{"compound": "RbKCuP", "space_group": "Pnma", "method": "r²SCAN+rVV10", "net magnetic moment μ [Bohr magnetons per atom]": 0.0}
{"compound": "Cs2RbBi2Ta3O12", "space_group": "Cm", "method": "r²SCAN+rVV10", "net magnetic moment μ [Bohr magnetons per atom]": 0.0}